According to r2SCAN, tetragonal NbPd8 (No. 139) has an occupation n_4d per Nb atom of 3.8, a Nb 4d-band center vs. E_F (occupied states) of -3.34 eV, an occupation n_4d per Pd atom of 9.3 and a Pd 4d-band center vs. E_F (occupied states) of -2.82 eV.